Sr2Cu2O5 in Pbam, r2SCAN structure, axes c < a < b; r2SCAN + Boltzmann transport with a constant mean free path (remark: not checked against measurements; it has a gap, or nearly one, in some functional, so may be no metal); transverse orbital magnetoresistance Δρ/ρ (averaged over three axes, with field times mean free path at 100 T nm) 1.2 %; transverse orbital magnetoresistance Δρ/ρ (averaged over three axes, with field times mean free path at 1000 T nm) 50 %; longitudinal orbital magnetoresistance Δρ/ρ (averaged over three axes, with field times mean free path at 100 T nm) 0.38 %; longitudinal orbital magnetoresistance Δρ/ρ (averaged over three axes, with field times mean free path at 1000 T nm) 8.8 %